Compound & Space group & System & Theory & Remark & Computed smallest direct gap [eV] & experiment \\
\hline
orthorhombic ordered Mg$_{0.4}$Hg$_{0.6}$Te & Imm2, #44 & - & PW91 & - & 0.377 & - \\
alpha-Sr$_3$P$_2$O$_8$ & - & (0001) plane strained biaxially by +1.6% & LDA & - & 5.753 & - \\
tetragonal RbYTiO$_4$ & I4mm, #107 & at the lattice parameters of RbLaTiO$_4$ & HSE & - & 3.862 & - \\
tetragonal tin disulfide & I4/m, #87 & - & HSE06@PBE & - & 1.140 & SnS2 (CdI2 type, P-3m1): smallest direct gap = 2.88 eV (single crystal, forbidden direct transitions, optical absorption) \\
trigonal Ge$_2$SbBiTe$_5$ & P3m1, #156 & - & HSEsol & doubtful: the gap is so narrow that the bands may be crossed or inverted & 0.107 & - \\
wurtzite AlN & P63mc & on the lattice of GaN & HSE & - & 4.966 & unstrained AlN (wurtzite, P63mc): band gap = 6.2 eV (300 K, direct) \\
orthorhombic ScPb$_2$TaO$_6$ & Amm2, #38 & uniaxially strained by +1% along [001], zero transverse strain & PBEsol0 & - & 4.572 & - \\
rhombohedral ordered Sc$_{0.5}$In$_{0.5}$N & R$\bar{3}$m, #166 & uniaxially strained by +3% along [0001] & GW (G0W0@PBE) & - & 2.694 & - \\
orthorhombic Al$_3$PAs$_2$ & Imm2, #44 & uniaxially strained by +2% along [010] & PBE0@PBE & - & 2.909 & - \\
monoclinic La$_2$YCu$_3$O$_6$ & C2/m, #12 & - & HSE & - & 3.939 & - \\
trigonal WMoSe$_2$Te$_2$ & P3m1, #156 & (0001) plane strained biaxially by -1.5% & optB88-vdW & - & 1.141 & - \\
wurtzite magnesium telluride & P6$_3$mc, #186 & (10$\bar{1}$0) plane strained biaxially by +3% & GGA-PBE & - & 2.038 & unstrained MgTe (β, wurtzite, P63mc): band gap = 3.49 eV (direct) \\
SnGeSi4O12 & C2 & -1.6% biaxial strain in the (001) plane & HSE06@PBE & - & 5.720 & - \\
InGaP2 & P3m1 & +4.5% shear strain between [11-20] and [1-100] & GW (G0W0@PBE) & - & 1.217 & unstrained Ga0.5In0.5P (alloy, F-43m): band gap = 1.9 eV (298 K, direct, random alloy (disordered Ga/In)) \\
cubic perovskite calcium titanate & - & - & HSE & - & 3.760 & CaTiO3 (orthorhombic perovskite, Pnma): smallest direct gap = 3.5 eV (Gamma-Gamma, approximate) \\
trigonal AgCu$_5$Cl$_6$ & P3m1, #156 & uniaxially strained by -1.5% along [11$\bar{2}$0] & LDA & - & 0.372 & - \\
O3-type sodium cobalt oxide & - & - & GW (G0W0@PBE) & - & 1.801 & - \\
bismuth(III) sulfide & - & nanosheet & HSE06@PBE & - & 2.055 & - \\
monoclinic ordered In$_{0.75}$Al$_{0.25}$N & Pm, #6 & (100) plane strained biaxially by +0.75% & PBE0@PBE & - & 1.967 & - \\
rock-salt sodium fluoride & Fm$\bar{3}$m, #225 & under +1.5% shear between [001] and [110] & PBE0@PBE & - & 8.932 & unstrained NaF (NaCl structure, Fm-3m): band gap = 11.6 eV \\
trigonal PbCdSSe & P3m1, #156 & uniaxially strained by +1% along [11$\bar{2}$0] & HSE06@PBE & - & 1.325 & - \\
monoclinic ordered Hf$_{0.5}$Zr$_{0.5}$O$_2$ & Pc, #7 & uniaxially strained by +2.4% along [010], zero transverse strain & GW (G0W0@PBE) & - & 5.815 & - \\
Zn₄TeSSe₂ & P3m1 & under biaxial strain of +2% in the (0001) plane & HSE06@PBE & - & 1.258 & - \\
trigonal WMoSeTe$_3$ & P3m1, #156 & under +0.75% shear between [11$\bar{2}$0] and [1$\bar{1}$00] & HSE06@PBE & - & 1.535 & - \\